DFT (r2SCAN) run on tetragonal RbKNpO4 (space group I4mm, no. 107) finished: in-plane (ab) electron effective mass = 1.5 m_e
r²SCAN+rVV10 run on BaTa2S6 (space group C2/m) finished: effective electron mass in the b direction = 0.54 m_e, m_e* (16° from a*) = 1.2 m_e, effective mass of electrons at an angle of 16° to the crystallographic c axis = 12 m_e
DFT (r2SCAN) run on PbLuCuSe3 (space group Cmcm) finished: electron effective mass along the a axis = 0.41 m_e, effective electron mass in the b direction = 0.49 m_e, conduction-band effective mass along c = 0.71 m_e
r²SCAN+U run on tetragonal CuZnNiF6 (space group P4_2nm, no. 102) finished: in-plane (ab) electron effective mass = 2.6 m_e
r²SCAN+rVV10 run on K3TlTh2S6 (space group C2/m) finished: effective electron mass in the b direction = 0.68 m_e, conduction-band effective mass along c = 0.71 m_e
r²SCAN+rVV10 run on monoclinic C4H8Cl4N3O2P3 (space group Cc, no. 9) finished: effective mass of electrons at an angle of 13° to the crystallographic c axis = 10 m_e, effective electron mass in the b direction = 13 m_e, m_e* (13° from a*) = 16 m_e
r²SCAN+U run on monoclinic VMoO2 (space group Pc, no. 7) finished: conduction-band effective mass along c = 0.064 m_e, effective electron mass in the b direction = 0.21 m_e
DFT (r2SCAN) run on tetragonal CdFePa2O8 (space group I-4, no. 82) finished: in-plane (ab) electron effective mass = 9.6 m_e, conduction-band effective mass along c = 16 m_e
DFT (r2SCAN) run on monoclinic Li2AgRuCl8 (space group P2/m, no. 10) finished: effective mass of electrons at an angle of 2° to the crystallographic c axis = 2.0 m_e, effective electron mass in the b direction = 4.2 m_e
DFT (r2SCAN) run on Sr2PtTeO6 (space group C2/m) finished: effective electron mass in the b direction = 1.4 m_e, conduction-band effective mass along c = 2.2 m_e, m_e* (⊥ bc) = 19 m_e
r²SCAN+rVV10 run on triclinic C13H7Cl2N2O2 (space group P-1, no. 2) finished: effective electron mass in the b direction = 3.8 m_e
r²SCAN+rVV10 run on triclinic C20H20N2O6 (space group P-1, no. 2) finished: m_e* (6° from a*) = 2.2 m_e, conduction-band effective mass at 5° to the b direction = 2.8 m_e
DFT (r2SCAN) run on BaGa2Si2O8 (space group C2/c) finished: electron effective mass at 16° from [101] = 0.46 m_e, electron effective mass at 9° from [10−1] = 0.47 m_e, effective electron mass in the b direction = 0.48 m_e
r²SCAN+rVV10 run on tetragonal ordered Rb0.5K0.5NaS (space group P4mm, no. 99) finished: in-plane (ab) electron effective mass = 0.32 m_e, conduction-band effective mass along c = 0.31 m_e
DFT (r2SCAN) run on orthorhombic ordered Sn0.25Ge0.75O2 (space group Immm, no. 71) finished: electron effective mass along the a axis = 0.22 m_e, effective electron mass in the b direction = 0.26 m_e, conduction-band effective mass along c = 0.28 m_e
DFT (r2SCAN) run on Cs2TiO3 (space group Cmcm) finished: conduction-band effective mass along c = 0.62 m_e, effective electron mass in the b direction = 3.7 m_e, electron effective mass along the a axis = 5.7 m_e
r²SCAN+rVV10 run on Ba3CaP2Br2 (space group Cm) finished: effective electron mass in the b direction = 0.47 m_e, electron effective mass at 3° from [10−1] = 0.48 m_e, m_e* (28° from c*) = 0.55 m_e
r²SCAN+U+rVV10 run on triclinic CrO(PO4) (space group P-1, no. 2) finished: conduction-band effective mass at 8° to the b direction = 0.67 m_e, electron effective mass along a direction 8° from [100] = 3.2 m_e, electron effective mass perpendicular to the ab plane = 44 m_e
r²SCAN+rVV10 run on Ba3GdTiS6 (space group R-3c) finished: in-plane (ab) electron effective mass = 3.7 m_e, conduction-band effective mass along c = 1.7 m_e
DFT (r2SCAN) run on Na3PuV2Se6 (space group C2/m) finished: m_e* (9° from a*) = 10 m_e, effective electron mass in the b direction = 12 m_e, effective mass of electrons at an angle of 9° to the crystallographic c axis = 17 m_e
r²SCAN+U+rVV10 run on CoHfF6 (space group C2/m) finished: electron effective mass along the a axis = 8.1 m_e
r²SCAN+rVV10 run on monoclinic Tl3Nd2HoS6 (space group C2/m, no. 12) finished: electron effective mass along a direction 2° from [100] = 0.65 m_e, effective electron mass in the b direction = 0.82 m_e, m_e* (2° from c*) = 5.0 m_e
r²SCAN+rVV10 run on triclinic RbSbS2 (space group P-1, no. 2) finished: conduction-band effective mass at 3° to the b direction = 0.31 m_e, m_e* (3° from a*) = 5.6 m_e, effective mass of electrons at an angle of 10° to the crystallographic c axis = 6.7 m_e
r²SCAN+rVV10 run on C24H20Br2N2O4 (space group P-1) finished: electron effective mass along a direction 16° from [100] = 2.4 m_e, electron effective mass at 8° from [111] = 3.3 m_e, conduction-band effective mass at 26° to the b direction = 8.9 m_e
r²SCAN+U run on monoclinic Li4MnV3(PO4)4 (space group Pm, no. 6) finished: effective electron mass in the b direction = 0.59 m_e, m_e* (11° from c*) = 0.61 m_e, electron effective mass along a direction 11° from [100] = 0.66 m_e
DFT (r2SCAN) run on monoclinic SrLaCuGaO5 (space group Cc, no. 9) finished: conduction-band effective mass along c = 0.83 m_e, effective electron mass in the b direction = 0.87 m_e
DFT (r2SCAN) run on monoclinic K2Al(CO3)(PO4) (space group P2_1/m, no. 11) finished: m_e* (⊥ bc) = 0.55 m_e, conduction-band effective mass along c = 0.59 m_e, effective electron mass in the b direction = 0.62 m_e
r²SCAN+U run on Fe5W(PO4)6 (space group P1) finished: conduction-band effective mass at 19° to the b direction = 23 m_e, electron effective mass at 20° from [1−11] = 35 m_e, electron effective mass at 13° from [10−1] = 48 m_e
r²SCAN+rVV10 run on C2H6ClNO4S2 (space group P21/c) finished: m_e* (6° from a*) = 0.88 m_e, effective mass of electrons at an angle of 6° to the crystallographic c axis = 8.2 m_e, effective electron mass in the b direction = 11 m_e
r²SCAN+rVV10 run on triclinic Li2Cu2Br5 (space group P-1, no. 2) finished: electron effective mass at 10° from [101] = 2.0 m_e, electron effective mass at 29° from [11−1] = 6.6 m_e, electron effective mass at 6° from [1−10] = 18 m_e
DFT (r2SCAN) run on K3Na(NO3)2 (space group P-3m1) finished: in-plane (ab) electron effective mass = 12 m_e, conduction-band effective mass along c = 6.5 m_e
r²SCAN+U run on monoclinic CaMo(BO3)2 (space group C2/c, no. 15) finished: conduction-band effective mass along c = 4.2 m_e, m_e* (⊥ bc) = 43 m_e